Calculated properties

Formula	Case	Method	Remark	Result
a free-standing (110) film of 6 cation layers cut from rutile (P42/mnm) TiO2	2×1 cell, bare, doped with 2 Gd for Ti and 1 O vacancy per 38 Å² cell, dopants in the second cation layer	r2SCAN+rVV10	not checked against measurements	mean bond-vector displacement upon doping in cation plane 1 from the face nearest the dopants 0.18 Å; mean bond-vector displacement upon doping in cation plane 2 from the face nearest the dopants 1.08 Å; mean bond-vector displacement upon doping in cation plane 3 from the face nearest the dopants 0.24 Å; mean bond-vector displacement upon doping in cation plane 4 from the face nearest the dopants 0.08 Å; mean bond-vector displacement upon doping in cation plane 5 from the face nearest the dopants 0.02 Å; mean bond-vector displacement upon doping in cation plane 6 from the face nearest the dopants 0.01 Å
polar o-phase (Pca21) Hf0.5Zr0.5O2 (100) film with 6 layers of metal ions and vacuum on both sides	polar axis c, Hf and Zr in alternate planes, 1×2 cell, bare, doped with 1 Ti for Hf per 51 Å² cell, dopants in the middle layers	r2SCAN+rVV10	not checked against measurements; the doped film is only metastable	average change in bond vectors upon doping, cation layer 1 counted from the side whose vacuum level is higher before doping 0.02 Å; average change in bond vectors upon doping, cation layer 2 counted from the side whose vacuum level is higher before doping 0.04 Å; average change in bond vectors upon doping, cation layer 3 counted from the side whose vacuum level is higher before doping 0.08 Å; average change in bond vectors upon doping, cation layer 4 counted from the side whose vacuum level is higher before doping 0.34 Å; average change in bond vectors upon doping, cation layer 5 counted from the side whose vacuum level is higher before doping 0.32 Å; average change in bond vectors upon doping, cation layer 6 counted from the side whose vacuum level is higher before doping 0.36 Å
slab model of the tetragonal Hf0.5Zr0.5O2 (101) surface (P42/nmc, free-standing, 6 cation layers)	Miller indices for a 3.6 × 3.6 × 5.2 Å cell, alternate Hf and Zr planes, bare, 2 Nd_Hf and 1 V_O per 45 Å² of cell area, dopants placed mid-slab	r2SCAN+rVV10	not checked against measurements; includes the doped film's leaving its phase	average bond-vector distortion on doping, cation layer 1 from the surface, two-face average 0.52 Å; average bond-vector distortion on doping, cation layer 2 from the surface, two-face average 0.52 Å; average bond-vector distortion on doping, cation layer 3 from the surface, two-face average 0.51 Å
isolated slab of 6 cation layers cut parallel to the (100) plane of β-Ga2O3 (space group C2/m)	indexed on a 12.2 × 3.0 × 5.8 Å cell, 2×1 cell, bare, doped with 2 N for O and 1 O vacancy per 35 Å² cell, dopants in the second cation layer	r2SCAN+rVV10	not checked against measurements	mean bond-vector displacement upon doping in cation plane 1 from the face nearest the dopants 0.14 Å; mean bond-vector displacement upon doping in cation plane 2 from the face nearest the dopants 0.64 Å; mean bond-vector displacement upon doping in cation plane 3 from the face nearest the dopants 0.09 Å; mean bond-vector displacement upon doping in cation plane 4 from the face nearest the dopants 0.03 Å; mean bond-vector displacement upon doping in cation plane 5 from the face nearest the dopants 0.01 Å; mean bond-vector displacement upon doping in cation plane 6 from the face nearest the dopants 0.00 Å
polar o-phase (Pca21) ZrO2 (111) film with 6 layers of metal ions and vacuum on both sides	polar axis c, with 1 × (OH⁻ added on the positive face and H⁺ added on the negative face), doped with 1 Si for Zr per 46 Å² cell, dopants in the middle layers	r2SCAN+rVV10	not checked against measurements	average bond-vector change from doping in cation layer 1, counting from the positively polarized face 0.02 Å; average bond-vector change from doping in cation layer 2, counting from the positively polarized face 0.04 Å; average bond-vector change from doping in cation layer 3, counting from the positively polarized face 0.12 Å; average bond-vector change from doping in cation layer 4, counting from the positively polarized face 0.41 Å; average bond-vector change from doping in cation layer 5, counting from the positively polarized face 0.25 Å; average bond-vector change from doping in cation layer 6, counting from the positively polarized face 0.10 Å
a free-standing (001) film of 6 cation layers cut from polar orthorhombic (Pca21) Hf0.5Zr0.5O2	polar axis c, Hf and Zr in alternate planes, 1×2 cell, with 2 × (OH⁻ added on the positive face and H⁺ added on the negative face), doped with 1 La for Hf and 1 interstitial H per 53 Å² cell, dopants in the outermost cation layer at the polarization's negative face	r2SCAN+rVV10	not checked against measurements	average bond-vector change from doping in cation layer 1, counting from the positively polarized face 0.00 Å; average bond-vector change from doping in cation layer 2, counting from the positively polarized face 0.01 Å; average bond-vector change from doping in cation layer 3, counting from the positively polarized face 0.02 Å; average bond-vector change from doping in cation layer 4, counting from the positively polarized face 0.05 Å; average bond-vector change from doping in cation layer 5, counting from the positively polarized face 0.17 Å; average bond-vector change from doping in cation layer 6, counting from the positively polarized face 0.31 Å